{"compound": "ScYN2", "space_group": "P3m1", "method": "GGA-PBEsol", "total (electronic + ionic) dielectric constant": 17.1}
{"compound": "AlN", "system": "under biaxial strain of -3% in the (11-20) plane", "method": "GGA-PBE", "total (electronic + ionic) dielectric constant": 8.5, "experiment": "unstrained AlN (wurtzite, P63mc): static permittivity 8.5 (approximate)"}
{"compound": "KCaCO3F", "space_group": "P-6m2", "system": "on the lattice of KSrCO3F", "method": "r²SCAN", "total (electronic + ionic) dielectric constant": 11.0}
{"compound": "TeO3", "space_group": "R-3c", "system": "-1.5% biaxial strain in the (0001) plane", "method": "GGA-PBEsol", "total (electronic + ionic) dielectric constant": 14.2}